Simulation summary

Task: estimate the r²SCAN+rVV10 result for (cyclopentadienyl)tris(dimethylamido)hafnium adsorbed on a full inhibitor layer of trichloro(propyl)silane (bound by Si(nPr)Cl3 → SiC3H7Cl2* + Cl*; 2.0 per nm²), less one molecule per cell, on clean (111) surface of copper (cell footprint 1.48 nm²) (remark: not checked against measurements; the inhibitors move aside, over an unknown barrier).
Answer: molecular adsorption energy (negative if bound) -1.52 eV

Q: What does ωB97M-V//ωB97X-D3(BJ) give for the gas-phase dissociative ionization e⁻ + SiCpCl → SiCp + Cl⁺ + 2 e⁻ (remark: not checked against measurements)?
A: The E_th (thermochemical, 0 K) is 17.60 eV.

Q: What does HISS give for an unsaturated bond on a Si atom bonded to three C atoms, close to the interface of SiO₂ on 4H-SiC(11̄00) (Δz = 0.4 Å into 4H-SiC from interface 2) (remark: one site in one model; a nearby site is lower; a lower state of another sort isn't counted; the same calculation in HSE06 failed its lab check)?
A: The defect effective U parameter centered on charge state 0 is 0.63 eV.

Q: What does ωB97M-V//PBE0-D3(BJ) give for gaseous As(NMe2) (remark: spin-contaminated; a ground state's spin is unsure)?
A: The triplet energy relative to the singlet state is 1.2 kJ/mol.

Q: What does r²SCAN+rVV10 give for a freestanding HfO₂ membrane with (011) faces and 5 cation layers, derived from the polar oIII polymorph (Pca2_1) (polar c axis, bare surfaces) (remark: not checked against measurements)?
A: The layer-resolved ECoN, cation layer 1 from the positive (P+) polar surface is 5.3, the layer-resolved ECoN, cation layer 2 from the positive (P+) polar surface is 6.7, the layer-resolved ECoN, cation layer 3 from the positive (P+) polar surface is 6.4, the layer-resolved ECoN, cation layer 4 from the positive (P+) polar surface is 6.4 and the layer-resolved ECoN, cation layer 5 from the positive (P+) polar surface is 5.3.

Q: What does CCSD(T)//PBE0-D3(BJ) give for the gas-phase reaction InMe2(CF3) → InMe(CF3) + Me (remark: not checked against measurements)?
A: The enthalpy of bond dissociation at 298 K is 267.6 kJ/mol.

Q: What does rev-vdW-DF2 on r²SCAN+rVV10 geometries give for one Ag atom on free-standing monolayer 1H-MoSe2 with a vacancy of one Mo and all its six Se neighbours (remark: the same calculation in r2SCAN+rVV10 missed its lab check; the empty opening is metastable)?
A: The E_sheet + E_free atom − E_sheet+atom at the most stable site is 3.87 eV and the energy of the lowest-energy site referenced to the adatom on the pristine sheet is -3.17 eV.

Task: estimate the ωB97X-D3(BJ) result for gaseous AlH(NEtMe) (name: (ethylmethylamido)hydridoaluminium).
Answer: centre-to-ligand Al–H distance 1.609 Å, Al–N separation 1.787 Å and θ(H–Al–N) 113 degrees

Task: estimate the RPBE ΔSCF on r²SCAN+rVV10 geometries result for a C atom (in C3H5O2; bonded to 2 H and 2 C) of reacted EtCOOH (split into C3H5O2 (on Ta) and H (on Ta)) on bare, distorted (100) surface of cubic TaN (adsorbate coverage of 0.65 per nm²) (remark: not checked against measurements; the thin slab distorts; the surface is metastable, as it has a lower form; the slab is probably too thin, so it may be 0.4 eV off; other products may be lower; the hole is probably overscreened in this small cell).
Answer: core-level C 1s binding-energy shift (relative to C bonded to 2 H and 2 C in gaseous EtCOOH, after adding the adsorbate-free surface's work function) -1.84 eV

Q: What does ωB97M-V without VV10//ωB97X-D3(BJ) give for gaseous CF3CH2 (name: 2,2,2-trifluoroethyl radical) (remark: not checked against measurements)?
A: The static isotropic electronic polarizability α_iso is 4.35 Å³.

Q: What does r²SCAN+rVV10 give for the reaction Si-O + HBr → Si-Br + H-O of one molecule with one Si-O bond in phosphosilicate glass (PSG) with P:Si = 1:8 (Si₃₂P₄O₇₄ model) (at one 1.63 Å bond picked for a low product, with the attacked Si bonded to 4 O, and the leaving O to 2 Si at an angle of 137° to the bond, in the product) (remark: the glass is a bond-switching model)?
A: The net charge on the attacked Si by Bader partitioning is 3.15 e, the partial charge (Bader) on the leaving O is -1.46 e, the Bader charge q of the Br from the incoming molecule is -0.68 e and the AIM charge on the hydrogen atom being transferred is 0.66 e.

Q: What does CCSD(T)//PBE0-D3(BJ) give for the gas-phase reaction GeMe3Et → GeHMe3 + C2H4 (remark: not checked against measurements)?
A: The enthalpy of reaction at 298 K is 114.4 kJ/mol.

Q: What does DFT (r2SCAN) give for the H-O pair (interstitial H and interstitial O) in CuAl2 (I4/mcm) (θ phase structure, 96-site supercell, 1.04 Å apart, sharing 2 host neighbours, H beside 3 Al, O beside 3 Al) (remark: not checked against measurements)?
A: The E_bind (> 0 attractive, < 0 repulsive) is -1.765 eV.

Q: What does r²SCAN-D4//ωB97X-D3(BJ) give for the gas-phase dissociative ionization e⁻ + ZnCl(acac) → ZnCl + acac⁺ (rearranged) + 2 e⁻ (acac: acetylacetonato) (remark: not checked against measurements)?
A: The E_th (thermochemical, 0 K) is 12.49 eV.

Task: estimate the r²SCAN+rVV10 result for Si(nPr)Cl3 adsorbed on amorphous Si2N2O with 1.7 NH2, 3.4 OH and 3.4 NH per nm² (molecularly adsorbed at 0.85 per nm²) (remark: one small patch, and a learned potential made the glass; the surface is metastable, as it has a lower form).
Answer: adsorbate net charge from Bader analysis 0.01 e and ΔE_vac on adsorption 0.09 eV

Q: What does LAK with a full core hole on r²SCAN geometries give for an O atom (neighbours Zn at 1.88 Å (which has 4 O), Ga at 1.91 Å (5 O), In at 2.09 Å (6 O)) in a-InGaZnO₄ (cooling rate 3 K/ps) (pristine structure from quench run 3, 1 eV line broadening, absolute energy scale set by the measured peak of ZnO) (remark: not checked against measurements; a learned potential made the glass)?
A: The O K-edge absorption cross section at the 1st of 2 peaks is 0.88 Mb and the cross section at the 2nd of 2 maxima in the O K-edge NEXAFS is 1.02 Mb.